Computed values

| Crystal | Symmetry | Method | Result |
|---|---|---|---|
| rhombohedral BaSrZnGa | No. 160 | r2SCAN+rVV10 | bare Drude plasma energy 2.21 eV; minimum unscreened plasma energy over polarizations 1.55 eV; lowest plasmon energy 9.07 eV; plasmonic quality factor −ε1/ε2 at 633 nm 0.53; fraction of incident sunlight absorbed by an opaque specimen 44 %; luminous transmittance T_lum for a 10 nm thin film 45 % |
| orthorhombic Pt₂SnBi | No. 59 | r2SCAN | bare Drude plasma energy 5.38 eV; minimum unscreened plasma energy over polarizations 4.82 eV; lowest plasmon energy 14.31 eV; plasmonic quality factor −ε1/ε2 at 633 nm 0.67; fraction of incident sunlight absorbed by an opaque specimen 31 %; luminous transmittance T_lum for a 10 nm thin film 23 % |
| tetragonal Ru₅AlSi₄ | No. 123 | r2SCAN | bare Drude plasma energy 5.48 eV; minimum unscreened plasma energy over polarizations 4.66 eV; fraction of incident sunlight absorbed by an opaque specimen 48 %; luminous transmittance T_lum for a 10 nm thin film 38 %; mean imaginary dielectric constant ε₂ due to interband transitions at wavelengths of 800 to 2500 nm 9.9 |
| As | Im-3m | r2SCAN | bare Drude plasma energy 13.12 eV; lowest plasmon energy 19.33 eV; plasmonic quality factor −ε1/ε2 at 633 nm 1.2; fraction of incident sunlight absorbed by an opaque specimen 12 %; luminous transmittance T_lum for a 10 nm thin film 7 %; mean imaginary dielectric constant ε₂ due to interband transitions at wavelengths of 800 to 2500 nm 19 |
| orthorhombic Y₂IrAuGa₄ | No. 38 | r2SCAN | bare Drude plasma energy 3.92 eV; minimum unscreened plasma energy over polarizations 3.07 eV; lowest plasmon energy 14.36 eV; fraction of incident sunlight absorbed by an opaque specimen 46 %; luminous transmittance T_lum for a 10 nm thin film 23 %; width of the hyperbolic region 0.00 eV |
| monoclinic Hf₂NbC₂ | No. 15 | r2SCAN | bare Drude plasma energy 3.70 eV; minimum unscreened plasma energy over polarizations 3.13 eV; fraction of incident sunlight absorbed by an opaque specimen 50 %; luminous transmittance T_lum for a 10 nm thin film 33 %; mean imaginary dielectric constant ε₂ due to interband transitions at wavelengths of 800 to 2500 nm 24 |
| Ca2Ru2Ga2C | C2/m | r2SCAN | bare Drude plasma energy 3.21 eV; minimum unscreened plasma energy over polarizations 2.37 eV; lowest plasmon energy 14.40 eV; fraction of incident sunlight absorbed by an opaque specimen 48 %; luminous transmittance T_lum for a 10 nm thin film 30 %; width of the hyperbolic region 0.00 eV |
| MnFeZn6 | P4/mmm | r2SCAN | bare Drude plasma energy 6.89 eV; minimum unscreened plasma energy over polarizations 6.78 eV; lowest plasmon energy 13.94 eV; plasmonic quality factor −ε1/ε2 at 633 nm 0.11; fraction of incident sunlight absorbed by an opaque specimen 36 %; luminous transmittance T_lum for a 10 nm thin film 29 % |
| orthorhombic DyNiGe₂ | No. 63 | r2SCAN | bare Drude plasma energy 4.63 eV; minimum unscreened plasma energy over polarizations 3.58 eV; lowest plasmon energy 16.69 eV; fraction of incident sunlight absorbed by an opaque specimen 44 %; luminous transmittance T_lum for a 10 nm thin film 28 %; width of the hyperbolic region 0.00 eV |
| SrRh4Si3 | P4/mmm | r2SCAN | bare Drude plasma energy 4.25 eV; lowest plasmon energy 17.05 eV; plasmonic quality factor −ε1/ε2 at 633 nm 0.02; fraction of incident sunlight absorbed by an opaque specimen 44 %; luminous transmittance T_lum for a 10 nm thin film 28 %; width of the hyperbolic region 0.00 eV |
| tetragonal FePt₂Cu | No. 123 | r2SCAN | bare Drude plasma energy 6.68 eV; minimum unscreened plasma energy over polarizations 5.77 eV; plasmonic quality factor −ε1/ε2 at 633 nm 0.26; fraction of incident sunlight absorbed by an opaque specimen 33 %; luminous transmittance T_lum for a 10 nm thin film 17 %; width of the hyperbolic region 0.00 eV |
| tetragonal Ti₄CuZn₅ | No. 123 | r2SCAN | bare Drude plasma energy 4.63 eV; minimum unscreened plasma energy over polarizations 3.22 eV; lowest plasmon energy 14.93 eV; plasmonic quality factor −ε1/ε2 at 633 nm 0.01; fraction of incident sunlight absorbed by an opaque specimen 42 %; luminous transmittance T_lum for a 10 nm thin film 27 % |
| BaCo2Ga6Al3 | P6/mmm | r2SCAN | bare Drude plasma energy 3.22 eV; minimum unscreened plasma energy over polarizations 2.80 eV; lowest plasmon energy 13.50 eV; fraction of incident sunlight absorbed by an opaque specimen 43 %; luminous transmittance T_lum for a 10 nm thin film 14 %; width of the hyperbolic region 0.16 eV |
| orthorhombic BaAl₃ | No. 51 | r2SCAN | bare Drude plasma energy 4.09 eV; minimum unscreened plasma energy over polarizations 2.45 eV; lowest plasmon energy 11.42 eV; plasmonic quality factor −ε1/ε2 at 633 nm 0.10; fraction of incident sunlight absorbed by an opaque specimen 38 %; luminous transmittance T_lum for a 10 nm thin film 18 % |
| tetragonal CaCoGa₅ | No. 123 | r2SCAN | bare Drude plasma energy 4.81 eV; minimum unscreened plasma energy over polarizations 4.32 eV; lowest plasmon energy 14.40 eV; fraction of incident sunlight absorbed by an opaque specimen 37 %; luminous transmittance T_lum for a 10 nm thin film 12 %; width of the hyperbolic region 0.00 eV |
| monoclinic Sc₂Ru₄Ga₃ | No. 12 | r2SCAN | bare Drude plasma energy 2.71 eV; minimum unscreened plasma energy over polarizations 2.23 eV; lowest plasmon energy 15.94 eV; fraction of incident sunlight absorbed by an opaque specimen 46 %; luminous transmittance T_lum for a 10 nm thin film 23 %; width of the hyperbolic region 0.00 eV |